Crystal & Symmetry & System & Functional & Remark & Result & experiment \\
\hline
DyAgCu$_{4}$ & F$\bar{4}$3m, cubic & - & HISS & doubtful: the run may have ended in a false, metastable or unconverged electronic or spin state & DOS within ~0.2 eV of E$_{F}$ 0.516 states/eV per atom; spin polarization near the Fermi level -2.47 %; maximum local spin moment 4.364 Bohr magnetons & - \\
ordered Hf₀.₅Ti₀.₅CoB₃ & #12 & pressurized to 2.5 GPa & r²SCAN & - & unit cell dimension a 17.55 Å; b lattice parameter 3.206 Å; c-axis lattice parameter 6.085 Å; theoretical density 7.935 g/cm^3; mean NN distance 1.926 Å; shortest Co–X distance (X in the first shell) 1.970 Å & - \\
UAg2Si2 & I4/mmm & - & HSEsol & - & DOS within ~0.2 eV of E$_{F}$ 0.268 states/eV per atom; spin polarization near the Fermi level 34.25 %; maximum local spin moment 2.600 Bohr magnetons & - \\
HfAg$_{5}$ & P4/mmm, tetragonal & - & PBEsol & doubtful & extinction coefficient at 589 nm 3.906 & - \\
Ba$_{2}$MnNbO$_{6}$ & Fm$\bar{3}$m, cubic & spins alternating (001) planes & r²SCAN & - & magnetic moment per atom 0.00 Bohr magnetons per atom & - \\
CoRuAs & F$\bar{4}$3m, cubic & - & PBEsol & - & lowest zone-center optical phonon frequency (negative if imaginary) 202.0 1/cm & - \\
KCdCO3H & P-6m2 & on the lattice of KCdCO3F & r²SCAN & - & calculated direct band gap 2.131 eV & - \\
HfFe$_{4}$Al$_{8}$ & I4/mmm, tetragonal & at 7.5 GPa & r²SCAN & doubtful & orbital moment of the most magnetic element 0.045 Bohr magnetons & - \\
Ca$_{2}$CoAlO$_{6}$ & C2/m, monoclinic & - & PBEsol & - & average volume per atom 10.0 Å^3/atom & - \\
Ga$_{4}$TeSe$_{3}$ & Cm, monoclinic & +0.8% uniaxial strain along [010] & r²SCAN+D3(BJ) & - & average volume per atom 26.2 Å^3/atom & - \\
Ir7Ni & Fm-3m & +3% uniaxial strain along [110] & PET-OMat-S (machine-learned potential) & - & average volume per atom 14.4 Å^3/atom & - \\
rhombohedral S & R-3 & at 1 GPa & HSE06+D3 & - & volume strain ε$_{V}$ -10.91 % & - \\
Sb$_{4}$Al$_{3}$PAs$_{6}$ & R3m, rhombohedral & - & LDA & - & DOS within ~0.4 eV of E$_{F}$ 0.128 states/eV per atom & - \\
Hf3RhCo2Al3 & P-62m & - & rev-vdW-DF2 & - & DOS within ~0.2 eV of E$_{F}$ 0.627 states/eV per atom & - \\
MoW$_{2}$Ge & Ama2, orthorhombic & - & r²SCAN & - & theoretical density 14.60 g/cm^3; mean NN distance 2.548 Å; unit cell dimension a 4.980 Å; b lattice parameter 7.000 Å; c-axis lattice parameter 6.998 Å; mean distance between the tungsten site and the 14 closest atoms 2.882 Å & - \\
In$_{3}$GaTe$_{2}$Se$_{2}$ & R3m, rhombohedral & - & PET-OMat-S+D3(BJ) (machine-learned potential) & - & G$_{VRH}$ 13.87 GPa; Hill-averaged Young's modulus 35.51 GPa; single-crystal elastic constant C11 60.52 GPa; single-crystal elastic constant C12 21.17 GPa; single-crystal elastic constant C13 13.78 GPa; single-crystal elastic constant C33 34.82 GPa & - \\
Tl4F3Br & Pmmm & - & SevenNet-l3i5 (machine-learned potential) & - & lowest zone-center optical phonon frequency (negative if imaginary) -111.6 1/cm & - \\
Na$_{2}$SrSe$_{2}$ & P$\bar{3}$m1, trigonal & - & MACE-MPA-0+D3(BJ) (machine-learned potential) & - & average volume per atom 27.0 Å^3/atom & - \\
KHgBr$_{3}$ & Pm$\bar{3}$m, cubic & - & HSE12s & without LO-TO splitting & maximum zone-center phonon frequency (no LO-TO splitting) 141 1/cm & - \\
Ta$_{2}$O$_{5}$ & Pbam, orthorhombic & +2% uniaxial strain along [100] & HSE06@PBE & - & calculated bandgap energy 4.84 eV & unstrained Ta2O5 (phase not stated): band gap = 3.9 eV \\
SiSb$_{4}$Se$_{7}$ & P$\bar{3}$m1, trigonal & - & LDA & doubtful: the gap is so narrow that the bands may be inverted & conduction-band effective mass 0.11 mₑ & - \\
Mg$_{2}$SnTe$_{4}$ & I$\bar{4}$2m, tetragonal & - & BLYP+D3(BJ) & doubtful & conduction-band effective mass 0.40 mₑ & - \\
Hg$_{3}$ZnTe$_{4}$ & Pmm2, orthorhombic & - & SCAN+rVV10 & doubtful: it includes the strain energy of another functional's geometry & configurational energy (I$\bar{4}$2m ordering taken as zero) 1.858 meV per atom & - \\
InB$_{2}$ & P6/mmm, hexagonal & - & r²SCAN & - & unit cell dimension a 3.129 Å; c-axis lattice parameter 4.172 Å; theoretical density 6.404 g/cm^3; mean NN distance 2.124 Å & - \\